Compound  Case  Method  Remark  E(singlet) − E(triplet) [eV]
gaseous MoCpBr2⁺  triplet, cation of: dibromo(cyclopentadienyl)molybdenum  ωB97M-V//ωB97X-D3(BJ)  the singlet is spin-contaminated, so the true gap is probably about twice this  0.27